Computed values

With hybrid DFT (HSE06), we obtain for the vacancy-vacancy pair (v<sub>O</sub>–v<sub>O</sub>) in m-ZrO<sub>2</sub> (charge +1, spin 1/2, on the O site with 4 Zr at a mean 2.21 Å and the O site with 3 Zr at a mean 2.09 Å, about C1 symmetry, nucleus: Zr with 5 O at 2.03 to 2.23 Å, 3.47 Å from the atom with the most spin) (remark: hardly checked against measurements for such a metal; much of the isotropic part may be the PAW potential's error; the isotropic part is numerically unsure by about 3 MHz; the orbital term is left out, and may be large; the isotropic part lacks core polarization) an A(⁹¹Zr) principal value (smallest in magnitude) of -8.57 MHz, a ⁹¹Zr principal hyperfine coupling constant of intermediate magnitude of -11.3 MHz and an A(⁹¹Zr) principal value (largest in magnitude) of -41.7 MHz.
With hybrid DFT (HSE06), we obtain for lanthanum on the hafnium site in ordered Hf<sub>0.5</sub>Zr<sub>0.5</sub>O<sub>2</sub> (Pc) (polar orthorhombic phase, Hf and Zr in alternate (001) planes, charge +2, spin 3/2, about C1 symmetry, nucleus: Zr with 7 O at 2.03 to 2.28 Å, 7.65 Å from the atom with the most spin) (remark: a lower, rearranged state exists; the defect's images may have set the spin's place; the isotropic part is numerically unsure by about 3 MHz; the isotropic part lacks core polarization) an A(⁹¹Zr) principal value (smallest in magnitude) of -2.96 MHz, a ⁹¹Zr principal hyperfine coupling constant of intermediate magnitude of -3.02 MHz and an A(⁹¹Zr) principal value (largest in magnitude) of -8.51 MHz.
Calculations on zirconium on the hafnium site in monoclinic HfO<sub>2</sub> (charge -1, spin 1/2, about C1 symmetry, nucleus: Zr with 7 O at 2.11 to 2.30 Å, part of the defect and with the most spin) with hybrid DFT (HSE06) (remark: hardly checked against measurements for such a metal; much of the isotropic part may be the PAW potential's error; the isotropic part is numerically unsure by about 3 MHz; the orbital term is left out, and may be large; the isotropic part lacks core polarization) yield an A(⁹¹Zr) principal value (smallest in magnitude) of 51.6 MHz, a ⁹¹Zr principal hyperfine coupling constant of intermediate magnitude of 80.6 MHz and an A(⁹¹Zr) principal value (largest in magnitude) of 104 MHz.
Calculations on Zr on Si's site next to a vacancy of O in α-quartz SiO2 (P3221) (charge -1, spin 1/2, about C1 symmetry, nucleus: Zr with 3 O at 1.98 to 2.01 Å, part of the defect and with the most spin) with hybrid DFT (HSE06) (remark: hardly checked against measurements for such a metal; much of the isotropic part may be the PAW potential's error; the isotropic part is numerically unsure by about 3 MHz; the orbital term is left out, and may be large; the isotropic part lacks core polarization) yield an A(⁹¹Zr) principal value (smallest in magnitude) of -0.24 MHz, a ⁹¹Zr principal hyperfine coupling constant of intermediate magnitude of 28.0 MHz and an A(⁹¹Zr) principal value (largest in magnitude) of 79.7 MHz.
With hybrid DFT (HSE06), we obtain for a missing silicon atom in ZrSiO<sub>4</sub> (I4<sub>1</sub>/amd) (charge -3, spin 1/2, about Cs symmetry, nucleus: Zr with 8 O at 1.98 to 2.41 Å, 2.15 Å from the atom with the most spin) (remark: this charge is never the stable one; the isotropic part is numerically unsure by about 3 MHz; the isotropic part lacks core polarization) an A(⁹¹Zr) principal value (smallest in magnitude) of -1.47 MHz, a ⁹¹Zr principal hyperfine coupling constant of intermediate magnitude of -2.13 MHz and an A(⁹¹Zr) principal value (largest in magnitude) of -7.61 MHz.